Computed values

bare Cu(111), (2,4-dimethylpentadienyl)(ethylcyclopentadienyl)ruthenium adsorbed on a full inhibitor layer of butanethiol (bound by BuSH → C4H9S* + ½ H2; 6.1 per nm²), 1.48 nm² cell; r²SCAN+rVV10; shortest ruthenium–hydrogen distance, from the molecule to an inhibitor 3.11 angstrom; Δz of the precursor's Ru from the undisturbed layer's top heavy atom, positive above it 4.0 angstrom; net molecular charge in the adsorbed state (Bader partitioning) 0.01 e
clean ruthenium (0001) surface, RuO4 adsorbed on a full inhibitor layer of 1-hexyne (bound by BuCCH → C6H9* + ½ H2; 6.3 per nm²), lateral cell area: 1.57 nm²; r²SCAN+rVV10 (remark: the adsorbed precursor is ionized, so this holds only at about one per cell); shortest ruthenium–hydrogen distance, from the molecule to an inhibitor 3.04 angstrom; Δz of the precursor's Ru from the undisturbed layer's top heavy atom, positive above it 2.5 angstrom; net molecular charge in the adsorbed state (Bader partitioning) -0.43 e